Simulation summary

| Formula | Theory | Remark | Result |
|---|---|---|---|
| free-standing 2H-MoS$_2$ ML with Co at one Mo site and an H atom adsorbed beside it | r²SCAN+rVV10 | a lower bound, as the guest's own compounds aren't counted; not checked against measurements | formation energy in the neutral charge state (Mo-rich limit, μ_Co from hcp Co, μ_H from H$_2$ gas) 3.65 eV; formation energy in the neutral charge state (S-rich limit, μ_Co from hcp Co, μ_H from H$_2$ gas) 0.87 eV |
| free-standing 2H-WS$_2$ monolayer with Mg at the S site | hybrid DFT (HSE06) | not checked against measurements | formation energy when neutral, from hcp Mg and α-S 3.45 eV |
| Cl on N's site beside a vacancy of N in free-standing monolayer h-BN | hybrid DFT (HSE06) | not checked against measurements | formation energy when neutral (from Cl2 gas and N2 gas) 10.59 eV |